Simulation summary

At the DFT-r2SCAN level, Cr4Rh7Pt (space group P-1) shows an abs(m<sub>spin</sub>) on Cr (SOC) of 2.78 μB.
According to r²SCAN+U, CaLaBiFeO6 (space group Pc) has a (ρλ)_max (worst transport axis) of 204 ×10⁻¹⁶ Ω m² and a transport spin polarization of -18 %.
According to DFT-HSE06, AlTaO<sub>4</sub> (space group Pnc2) has a calculated direct band gap of 5.52 eV, a calculated fundamental gap including spin–orbit effects of 5.20 eV and a calculated lowest direct bandgap including spin-orbit interaction of 5.42 eV.
According to DFT-r2SCAN, SrRh<sub>5</sub>P<sub>3</sub> (space group Cmcm) has an ε<sub>2</sub>^inter(0.5 eV) of 63, an ε<sub>2</sub>^inter(0.75 eV) of 44, an ε<sub>2</sub>^inter(1 eV) of 33, an ε<sub>2</sub>^inter(1.25 eV) of 24, an ε<sub>2</sub>^inter(1.5 eV) of 25 and an ε<sub>2</sub>^inter(2 eV) of 23.